First-principles data

compound  space group  system  method  remark  result
Mn$_{3}$Co$_{3}$Sn$_{2}$  No. 115  -1.6% biaxial strain in the (001) plane  PBEsol  -  lattice constant a 3.665 Å; lattice constant c 7.831 Å; density 9.141 g/cm³; mean distance to the nearest neighbour 2.592 Å; shortest distance from Sn to its first shell of neighbours 2.592 Å; longest distance from Sn to its first shell of neighbours 2.711 Å
Al7InN4P4  Cm  +3% biaxial strain in the (010) plane  LDA  -  volume 15.6 Å³/atom
Ba$_{2}$ZrTiO$_{6}$  No. 99  -2% biaxial strain in the (001) plane  PBE  doubtful  hole mass (harmonic mean over directions) 1.289 m_e
Pb$_{3}$HfTi$_{2}$O$_{9}$  No. 65  at 2 GPa  optB88-vdW  doubtful  mean electron mass 0.73 m_e
AgGaSSe  No. 6  -  PBE+D3(BJ)  -  energy of formation -0.31 eV/atom
InGaSb$_{2}$  No. 156  -  PBE  -  energy of formation -0.11 eV/atom
ZrTiS3Se  P3m1  -  rev-vdW-DF2  -  volume 21.2 Å³/atom
GeSiO4  Cmmm  -  MACE-MPA-0 (machine-learned potential)  -  shear modulus (Hill average) 166.9 GPa; Young's modulus (Hill average) 408.4 GPa